First-principles data

compound  space group  method  transverse wave speed cT in a polycrystalline solid [km s⁻¹]  Debye temperature from elastic constants [K]
CaMnSiCO6  R3  PET-OMat-S (machine-learned potential)  2.891  416.6
CuHg2GaTe3S  P1  PET-OMat-S (machine-learned potential)  1.659  178.6
Ba2VO4  I4/mmm  PBEsol  2.953  403.3
Cs2MgI3Br  Immm  PET-OMAD-S (machine-learned potential)  1.135  109.3